Calculated properties

neutral Mg atom interacting with a neutral Pb atom in vacuum, spin treatment: unrestricted, state: lowest found by scalar-relativistic r²SCAN => ⟨S²⟩(R = 2 Å) 2.11, ⟨S²⟩(R = 2.2 Å) 2.13, ⟨S²⟩(R = 2.4 Å) 2.14, ⟨S²⟩(R = 2.6 Å) 2.14
the reaction 1/2 [RhCl(PF3)2]2(g) + 4/3 AlH3(N(CH3)3)(g) → RhAl(s) + 1/3 AlCl3(g) + 4/3 N(CH3)3(g) + 2 PF3(g) + 2 H2(g) by CCSD(T) with measured sublimation enthalpies and rev-vdW-DF2's formation energy of the solid => ΔH(298 K) of reaction -2.10 eV
gas-phase Ta(SiH3)Cl4 fragmentation yielding TaCl4 and SiH3 by r²SCAN-D4//ωB97X-D3(BJ) (remark: not checked against measurements) => dissociation energy at 0 K 1.83 eV
twofold-coordinated N with a dangling bond (bonded to two Si) near the Si3N4/Si(001) interface, 4.1 Å into the amorphous Si3N4 from interface 2, total charge 0, reaction: N• + H2 → N-H + H by r2SCAN (remark: one path at one site in one model; the start was held apart, and is no minimum; the H2 is bound to the site; the released atom ends up bonded, not free; a carrier stays in the bands, so the reacting atoms have another charge; not checked against measurements) => energy of the final state relative to the initial state -0.82 eV
gas-phase reaction Hf(iPr)Cl3 → HfHCl3 + propene by transition-state theory on CCSD(T)//PBE0-D3(BJ) (remark: not checked against measurements) => common logarithm of the unimolecular rate coefficient in the high-pressure limit (s⁻¹), 200 °C -1.8, common logarithm of the unimolecular rate coefficient in the high-pressure limit (s⁻¹), 300 °C 0.8, common logarithm of the unimolecular rate coefficient in the high-pressure limit (s⁻¹), 400 °C 2.6
gas-phase dissociative ionization e⁻ + YH(OMe)2 → Y(OMe)2 + H⁺ + 2 e⁻ by r²SCAN-D4//ωB97X-D3(BJ) (remark: not checked against measurements) => thermodynamic threshold energy at 0 K 16.41 eV
β-Si3N4(0001) with mixed OH/NH termination (6.0 and 6.0 groups per nm², respectively), H2 adsorbed on a full inhibitor layer of (dimethylamino)trimethylsilane (bound by SiMe3(NMe2) + H* → SiC3H9* + C2H7N; 2.0 per nm²), supercell area of 1.50 nm² by transition-state theory on r²SCAN+rVV10 (remark: this method missed its lab check on layers' densities and losses; the slab has a lower form) => log10(ν_des / s⁻¹) for desorption of the intact molecule at 250 °C 11.6, log10 of the rate coefficient for molecular desorption in s⁻¹ at 150 °C 12.4, log10 of the rate coefficient for molecular desorption in s⁻¹ at 250 °C 12.3, log10 of the rate coefficient for molecular desorption in s⁻¹ at 350 °C 12.1, log10 of the rate coefficient for molecular desorption in s⁻¹ at 450 °C 12.0
gaseous BBr2(NCMe), name: (acetonitrile)dibromoboron by ωB97M-V//ωB97X-D3(BJ) (remark: not checked against measurements) => adiabatic ionization potential 6.32 eV
cubic In2O3, N–Sn complex (N_O–Sn_In), charge 0, on the In site with 6 O at 2.18 Å, atom: N with 1 Sn at 2.07 Å and 3 In at 2.12 to 2.19 Å, part of the defect by r²SCAN ΔSCF (remark: such values missed their lab check) => ΔEB(N 1s) relative to N_O (q = -1) 0.72 eV, initial-state term of ΔEB(N 1s) (reference: N on the O site, defect charge -1) 0.66 eV, N 1s XPS shift due to final-state effects (referenced to nitrogen substituting for oxygen in the -1 charge state) 0.06 eV
α-cristobalite SiO2(101) terminated by 4.9 non-geminal single silanol groups per nm², reaction O-Hf(NEt2)3* → O-Hf(NHEt)(NEt2)2* + CH2=CH2 (alkene elimination; following O-H* + Hf(NEt2)4 → O-Hf(NEt2)3* + HNEt2; the grafted Hf is bonded to one O and one OH of the surface), surface supercell of 1.63 nm² by r²SCAN+rVV10 (remark: not checked against measurements) => ΔE‡ (from an intermediate) 2.61 eV, backward barrier from an intermediate 1.39 eV
bare RuAl(110), O atom (bonded to C and Al, and to Al of the surface) of intact adsorbed AlMe2(OiPr), coverage 1.00 per nm² by r²SCAN ΔSCF on r²SCAN+rVV10 geometries (remark: not checked against measurements; at best metastable, as a reacted form is lower) => core-level O 1s binding-energy shift (relative to O bonded to C and Al in gaseous AlMe2(OiPr), after adding the adsorbate-free surface's work function) -0.52 eV, initial-state part of the O 1s shift (relative to O bonded to C and Al in gaseous AlMe2(OiPr), after adding the adsorbate-free surface's work function) 1.91 eV, final-state (screening) part of the O 1s shift (relative to O bonded to C and Al in gaseous AlMe2(OiPr), after adding the adsorbate-free surface's work function) -2.43 eV
O-site vacancy in 1:5 In:Zn amorphous oxide (cation atomic ratio), 150-atom model no. 4, EF = E_CBM, chemical potential from ½O2 by HISS (remark: a learned potential made the glass; not checked against measurements; corrected for the glass's own relaxation) => defect formation energy at the lowest-energy site, q = +2 2.61 eV, defect formation energy at the lowest-energy site, q = 0 3.07 eV
AlH2[MeC(NMe)2] on the Rh(111) surface, Me-amd: N,N'-dimethylacetamidinate by rev-vdW-DF2 (remark: a bond is so stretched that an adsorbate may be little more than its pieces; some starts fell apart, so it may be short-lived) => ΔE_ZPE,ads -0.01 eV, adsorbate net charge from Bader charge analysis 1.00 e, work function change upon adsorption at one adsorbate per 1.01 nm² -1.73 eV, top harmonic vibrational frequency of the adsorbed species 3058 cm-1
Sn in place of Ga with additional F near the interface of amorphous SiO2 atop amorphous InGaZnO4 in model 2, at a depth of 3.9 Å in amorphous InGaZnO4 from interface 1 by HSE06 (remark: one site in one model; shallow levels aren't counted) => thermodynamically stable charge state for all Fermi levels in the gap of amorphous InGaZnO4 0.00 e
interstitial molecular H2 in amorphous In-Ga-Zn-O with In:Ga:Zn of 1:1:2, EF at the conduction band minimum, H2 gas reservoir, average for sites adjoining voids by DD-PBE0 (remark: a learned potential made the glass; not checked against measurements) => defect formation energy for undissociated H2 at charge 0 0.20 eV
Ti(OMe)4 adsorbed on Si(111), with one H on each top Si atom, molecularly adsorbed at 0.87 per nm² by r²SCAN+rVV10 (remark: not checked against measurements; counts from the monomer, though the vapour can be largely dimers) => adsorption energy (negative if bound) -0.45 eV
ZnTe in F-43m, Zn-site Ru by r²SCAN+rVV10 with HSE06 band edges (remark: spin-orbit coupling matters here, and is left out; less sure for a partly filled d or f shell) => trap level Et − Ev (+/0) 0.68 eV, donor ionization energy (+/0) 1.64 eV, acceptor ionization energy (0/-) 1.15 eV, trap depth Ec − Et (0/-) 1.18 eV
polar orthorhombic (Pca21) ZrO2 with Ti on 12.5% of the cation sites, (001) film at -2% biaxial strain, one quasi-random Zr28Ti4O64 cell by r²SCAN+rVV10 => average Bader charge per Ti atom 2.35 e, average Bader charge per Zr atom 2.68 e, average Bader charge per O atom -1.32 e
the gas-phase reaction WMe6 + H2O → WMe5(OH) + CH4 by ωB97M-V//PBE0-D3(BJ) (remark: not checked against measurements) => enthalpy of reaction at 298 K -135.9 kJ mol⁻¹, G(products) − G(reactants) at 298 K and 1 bar -135 kJ mol⁻¹, G(products) − G(reactants) at 500 K and 1 bar -134 kJ mol⁻¹, G(products) − G(reactants) at 700 K and 1 bar -133 kJ mol⁻¹
O-site vacancy in 5:1 In:Zn amorphous oxide (cation atomic ratio), EF = E_CBM, μ = ½E(O2) by HSE06 (relaxed in HSE06) (remark: a learned potential made the glass; not checked against measurements; some of its traps are shallow in r2SCAN, and may ionise in a larger cell) => formation energy spread (1σ) over sites at charge 0 0.53 eV
Al at the Σ5 symmetric tilt grain boundary on the (210) plane with [001] tilt axis in fcc Ir, solute coverage of one atom per 0.83 nm² by PBEsol (remark: the same calculation in r2SCAN missed its lab check) => minimum segregation energy over all sites, relative to a substitutional site in bulk Ir (negative if bound) -0.46 eV
CH3C(C)CC(CH2)CH2/Ru(10-15) by rev-vdW-DF2 (remark: this method missed its lab check) => ΔEf [CH4(g)/H2(g) reference] 5.18 eV
amorphous mixed oxide of indium, gallium and zinc in the atomic proportions 3:1:2, O atom (bonded to 3 In and 1 Zn; 3.06 Å from the defect) at an O vacancy holding one H (charge -1; as H on metal; the missing O was bonded to 2 In and 1 Ga; nearest metals In at 2.0 Å, In at 2.3 Å, Ga at 2.4 Å, Ga at 3.0 Å and Zn at 3.5 Å) by LAK on r²SCAN geometries (remark: such values missed their lab check; a learned potential made the glass; metals trap two of the electrons, and in HSE06 such forms are almost never as stable as charge +1) => nuclear quadrupole coupling constant C_Q of ¹⁷O -2.29 MHz
O/TiN(111) (1 ML in bulk-continuation N sites, 1/3 of the O present as OH), reacted N2H4 (turned into H5N2 (with H from the slab, with no bond to the surface)), 1.08 nm⁻² coverage by r²SCAN on r²SCAN+rVV10 geometries (remark: an idealized termination; other products may be lower) => Φ_(surface+adsorbate) 2.66 eV